Task: estimate the rev-vdW-DF2 result for N2H4 adsorbed on Rh(111) precovered with 7.9 NH per nm² (1.01 nm² cell) (remark: the layer rearranges into a higher form than its reference, and a lower one may exist).
Answer: closest N(ads)–Rh(surf) contact 2.18 Å, longest N–H bond in the adsorbed species 1.03 Å and N–N bond distance in the adsorbate 1.45 Å